With r2SCAN+D3(BJ)-ATM, we obtain for a (100)-oriented BaCaCdSb2 surface [No. 36] (4.7 Å slab) an E_vac − E_VBM of 4.09 eV.
With N12-SX, we obtain for a (010)-oriented Rb2TiBr4I2 surface [No. 12] (3.7 Å slab) an E_vac − E_VBM of 6.54 eV.
Calculations on a (010)-oriented CsZnAs surface [No. 12] (4.2 Å slab) with DFT (r2SCAN) yield an E_vac − E_VBM of 3.40 eV.
Calculations on a (110)-oriented antifluorite magnesium methanide surface (7.7 Å slab) with DFT (PBEsol) yield an E_vac − E_VBM of 3.94 eV.
With DFT-LDA, we obtain for a free-standing 2D crystal of HfTiSnS6 [No. 146] (1 layer thick) (remark: doubtful) an E_vac − E_VBM of 6.69 eV.
Calculations on a (10-10)-oriented diindium trisulfide surface [No. 167] (7.6 Å slab) with DFT (PBEsol) yield an E_vac − E_VBM of 6.31 eV.
With hybrid DFT (HSE06), we obtain for a (110)-oriented Fr3IrF6 surface [No. 225] (6.8 Å slab) (remark: doubtful: the cells may differ in a second way, such as a distortion that only some of them made, so their differences needn't come from the stated change) an E_vac − E_VBM of 4.27 eV.
With hybrid DFT (HSE06), we obtain for a (11-20) film of In2Ga2P3As (about 10 Å thick (on the ordered crystal's own axes), with Sb for the outermost As) an E_vac − E_VBM of 5.40 eV.